r2SCAN gives a 2D sheet of Fe₂SeTe (remark: doubtful) a density of states N(E) averaged over approximately EF ± 0.2 eV of 0.792 states/eV per atom and a spin polarization near the Fermi level of -47.58 %. LDA gives HfSiC2 in R3m a calculated band gap of 1.15 eV.